Simulation summary

Q: What does DFT (r2SCAN) give for orthorhombic Cu2 La3 Zn3 [Cmcm]?
A: The imaginary dielectric function ε_2 (interband only) at 3 eV is 7.9 and the imaginary dielectric function ε_2 (interband only) at 5 eV is 5.2.

Task: estimate the r2SCAN+rVV10 result for monoclinic Rb3 Sc2 Se6 Y1 [C2/m].
Answer: V/N 28.1 Å³/atom